Calculated properties

Formula, Space group, Functional, Result
Ba2MnS3F2, Pnma, DFT-r2SCAN, slope of Eg versus pressure 9.9 meV/GPa; calculated band gap volume deformation potential -0.42 eV; calculated slope of the minimum direct gap vs. ln(V/V0) -0.99 eV; d ln M/d ln V 0.25; bulk modulus (K) 41.9 GPa
Cu3PSe3S, Cm, DFT-r2SCAN, slope of Eg versus pressure 20.1 meV/GPa; calculated band gap volume deformation potential -1.53 eV; calculated slope of the minimum direct gap vs. ln(V/V0) -3.51 eV; bulk modulus (K) 76.0 GPa